Computed values

At the a dielectric-dependent hybrid + spin-orbit coupling level, the β-Ga2O3/β-Ga1.75Al0.25O3 heterojunction on a (010) β-In0.25Ga1.75O3 substrate shows an electron barrier from the first layer into the second of 0.223 eV, a calculated first layer's gap of 4.86 eV and a calculated second layer's gap of 5.05 eV.
At the HSE06 + spin-orbit coupling level, GaAs/Al0.0625Ga0.9375As0.5625Sb0.4375 on GaAs(001) shows an electron barrier from the first layer into the second of 0.184 eV, a hole barrier from the first layer into the second of -0.561 eV, a calculated first layer's gap of 1.30 eV and a calculated second layer's gap of 0.927 eV.
At the HSE06 + spin-orbit coupling level, the In0.6875Ga0.3125As0.25P0.75/Al0.4375In0.5625As heterojunction on a (001) InP substrate shows an electron barrier from the first layer into the second of 0.190 eV, a hole barrier from the first layer into the second of -0.0284 eV, a calculated first layer's gap of 1.13 eV and a calculated second layer's gap of 1.29 eV.
At the a dielectric-dependent hybrid + spin-orbit coupling level, the NaTaO3/Ca0.5Pb0.5Hf0.25Ge0.75O3 heterojunction on a (001) LaGaO3 substrate (remark: this method failed a lab check: barrier for electrons) shows an electron barrier from the first layer into the second of 0.466 eV.
According to HSE06 + spin-orbit coupling, the ZnSe/Mg0.8125Hg0.1875S heterojunction on a (001) GaAs substrate has an electron barrier from the first layer into the second of -0.226 eV, a hole barrier from the first layer into the second of 1.10 eV, a calculated first layer's gap of 2.32 eV and a calculated second layer's gap of 3.19 eV.
At the HSE06 + spin-orbit coupling level, AlSb/InSb on InAs0.4375Sb0.5625(001) shows an electron barrier from the first layer into the second of -0.623 eV, a hole barrier from the first layer into the second of -0.469 eV, a calculated first layer's gap of 1.21 eV and a calculated second layer's gap of 0.116 eV.
According to HSE06 + spin-orbit coupling, the Ge0.84375Si0.15625/Ge0.21875Si0.78125 heterojunction on a (001) Si0.5Ge0.5 substrate has an electron barrier from the first layer into the second of -0.446 eV, a hole barrier from the first layer into the second of 0.522 eV, a calculated first layer's gap of 0.794 eV and a calculated second layer's gap of 0.870 eV.
According to HSE06 + spin-orbit coupling, GaAs0.9375Sb0.0625/In0.25Ga0.75As0.9375Sb0.0625 on GaAs(001) has an electron barrier from the first layer into the second of -0.191 eV, a hole barrier from the first layer into the second of -0.103 eV, a calculated first layer's gap of 1.13 eV and a calculated second layer's gap of 0.839 eV.